DFT results

compound, symmetry, method, "coherence fraction κ_C/κ_L at 300 K (HSE06, BTE) [%]", ratio of the largest to the smallest principal lattice thermal conductivity at 300 K calculated with the HSE06 hybrid functional, HSE06 lattice thermal conductivity along the least conductive direction at 300 K [W m⁻¹ K⁻¹], HSE06 average phonon linewidth-to-frequency ratio at 300 K [%], average lattice thermal conductivity at 300 K from the Boltzmann transport equation (HSE06) [W m⁻¹ K⁻¹]
AgHg2AlTe4, I-42m, Boltzmann equation in the hybrid HSE06, 6.35, 1.13, 1.09, 5.0, 1.18